model Cu native oxide (Cu₂O(100), [μ-OH] = 5.6 nm⁻²) vs. a-SiO₂ ([OH] = 4.1 nm⁻²), initial uptake of (1,3-cyclohexadiene)(p-cymene)ruthenium with no inhibitor, precursor gas at 10 Pa | transition-state theory on rev-vdW-DF2//r²SCAN+rVV10 (no better than guessing on published processes) (remark: this method missed its lab check on sticking probabilities; first steps on ideal surfaces, not a film's selectivity; one patch of a glass that a learned potential made; the limits are for a further step that takes 1 s or no time; the slab has a lower form; this approach missed its lab check on selectivity; uptake on SiO2 may be too low; uptake on oxidised Cu is rough) | lower limit of log10(uptake rate on oxidized Cu / uptake rate on SiO₂) at 150 °C: -8.2 | lower limit of log10(uptake rate on oxidized Cu / uptake rate on SiO₂) at 250 °C: -6.4 | lower limit of log10(uptake rate on oxidized Cu / uptake rate on SiO₂) at 350 °C: -5.2 | upper limit of log10 of the uptake rate on oxidized Cu over that on SiO₂ at 150 °C: -1.5 | upper limit of log10 of the uptake rate on oxidized Cu over that on SiO₂ at 250 °C: 1.5 | upper limit of log10 of the uptake rate on oxidized Cu over that on SiO₂ at 350 °C: 2.8